With optPBE-vdW, we obtain for orthorhombic ordered W$_{0.5}$Mo$_{0.5}$Al [Pmmm] (remark: doubtful) a mean Fermi velocity of 5.666 10⁵ m/s.
Calculations on CaC2-type strontium acetylide with PBE0 yield a calculated smallest direct gap of 4.508 eV.
With HSE, we obtain for rhombohedral BeRb$_4$P$_2$ [R$\bar{3}$m] a calculated band gap of 1.6 eV.
With DFT-LDA, we obtain for trigonal BaSrNI [P$\bar{3}$m1] a calculated smallest direct gap of 1.024 eV.
Calculations on tetragonal Al$_4$Ni$_5$Hf [P4/mmm] with HSE yield a density of states within about 0.2 eV of the Fermi level of 0.413 states/eV per atom.
With GGA-PBEsol, we obtain for rhombohedral NiCo$_3$La$_2$ [R$\bar{3}$m] a calculated band gap of 0.0 eV.
Calculations on monoclinic RhNaRb$_2$I$_4$Br$_2$ [C2/m] with DD-r2SCANH yield a calculated band gap of 3.2 eV.
With HISS, we obtain for tetragonal Al$_3$Ir$_2$Fe [P4/mmm] a net magnetic moment of 0.0 μB per atom.
Calculations on rhombohedral Ti$_2$BTe [R$\bar{3}$m] with r²SCAN yield a lowest optical phonon at the zone centre (negative if imaginary) of 138.0 cm⁻¹, a resistivity from phonons at 300 K (in the basal plane) of 27.63 μΩ cm, a resistivity from phonons at 300 K (along c) of 158.4 μΩ cm, an electron-phonon coupling constant λ of 0.491 and an electrons' mean free path at 300 K of 3.890 nm.
With PET-OMat-S+D3(BJ) (machine-learned potential), we obtain for orthorhombic ordered HgS$_{0.5}$Se$_{0.5}$ [Pmc2$_1$] a lowest optical phonon at the zone centre (negative if imaginary) of 18.71 cm⁻¹.
Calculations on orthorhombic ordered LaSBr$_{0.5}$I$_{0.5}$ [Pmm2] with r2SCAN+D3(BJ) (remark: doubtful: it relaxed to a cell whose proportions differ from the given one's by over 8%) yield a mean electron effective mass of 2.33 electron masses.
Calculations on tetragonal PtScMg [I4mm] with GGA-PBEsol yield a volume of 18 Å³ per atom.
With r²SCAN, we obtain for orthorhombic Ga$_2$BaSe$_4$ [Cccm] a volume of 29 Å³ per atom.
Calculations on tetragonal Ag$_2$HgSiS$_4$ [I$\bar{4}$2m] with PET-OMAD-S (machine-learned potential) yield a shear modulus (Hill average) of 18.82 GPa, a Young's modulus (Hill average) of 51.51 GPa, an elastic constant C11 of 80.71 GPa, an elastic constant C12 of 56.03 GPa, an elastic constant C13 of 57.79 GPa and an elastic constant C33 of 83.26 GPa.
With r²SCAN, we obtain for In2BiS [R-3m] (remark: doubtful: it relaxed to a cell whose proportions differ from the given one's by over 8%) a volume of 26 Å³ per atom.
Calculations on tetragonal AlLi$_8$ [I4/mmm] with r2SCAN+rVV10 (remark: doubtful) yield a density of states within about 0.2 eV of the Fermi level of 0.375 states/eV per atom.
Calculations on monoclinic ordered In$_{0.6}$Al$_{0.2}$Ga$_{0.2}$Sb [Cm] with r2SCAN+D3(BJ)-ATM yield a hole mass (harmonic mean over directions) of 0.068 m_e.
Calculations on rhombohedral SnPbS$_2$ [R3m] with HSE yield a calculated band gap of 1.0 eV. Experiment gives SnPbS2 (Pnma) an optical gap of 1.05 eV.
With r²SCAN, we obtain for rhombohedral MoV$_6$ [R$\bar{3}$] (+3% (0001) biaxial strain) a lattice constant a of 11.53 Å, a lattice constant c of 2.515 Å, a density of 6.913 g/cm³, a mean distance to the nearest neighbour of 2.515 Å, a shortest distance from V to its first shell of neighbours of 2.515 Å and a longest distance from V to its first shell of neighbours of 3.062 Å.
Calculations on tetragonal Ru$_2$Ge$_3$ (+3% biaxial (001) strain at constant perpendicular cell length) with N12-SX yield a calculated smallest direct gap of 0.875 eV. In experiments on unstrained Ru2Ge3 (tetragonal high-temperature phase, P-4c2), the band gap is 0.34 eV (high-temperature phase, gap derived from resistivity, resistivity vs temperature).
With MACE-MPA-0 (machine-learned potential), we obtain for cubic SnZrBa$_2$O$_6$ [Fm$\bar{3}$m] a lowest optical phonon at the zone centre (negative if imaginary) of 41.76 cm⁻¹.
Calculations on polar orthorhombic hafnium(IV) oxide [Pca2$_1$] (-2% (001) biaxial strain) with r2SCAN0 yield a calculated band gap of 7.2 eV. Experiment gives unstrained HfO2 (amorphous) a band gap of 5.7 eV (electron energy loss spectroscopy).
With HSE, we obtain for tetragonal Cd$_4$KSb$_3$ [P4/mmm] a formation energy of -0.2 eV per atom.
With GGA-PBEsol, we obtain for trigonal ordered Mg$_{0.5}$Zn$_{0.5}$O [P$\bar{3}$m1] (remark: without LO-TO splitting) a highest zone-center phonon frequency of 645 cm⁻¹.
Calculations on cubic MnZr$_3$O [Pm$\bar{3}$m] (-1% strain applied along the [110] axis) with HSE yield a lowest optical phonon at the zone centre (negative if imaginary) of 158.3 cm⁻¹.
With HSE, we obtain for trigonal Al$_3$InN$_3$As [P3m1] a lowest optical phonon at the zone centre (negative if imaginary) of 79.71 cm⁻¹.
With r2SCAN+D3(BJ), we obtain for orthorhombic ordered Zr$_{0.5}$Hf$_{0.5}$N [Pmma] a formation energy of -2.0 eV per atom.
With HSE, we obtain for orthorhombic ZnAsP [I2$_1$2$_1$2$_1$] a transverse speed of sound in a polycrystal of 2.784 km/s and an elastic Debye temperature of 337.4 K.
With r2SCAN+rVV10+SOC, we obtain for 2H-vanadium(IV) telluride [P6$_3$/mmc] a net magnetic moment of 0.3 μB per atom.
With Stillinger-Weber (force field), we obtain for Hg4ZnSSe4 [R3m] a bulk modulus of 58 GPa.
Calculations on trigonal Ta$_2$K$_3$PO$_9$ [P$\bar{3}$m1] with r²SCAN yield a formation energy of -2.5 eV per atom.
With GGA-PBEsol, we obtain for tetragonal Sn$_4$AuIr [P4/mmm] a bulk modulus of 98 GPa.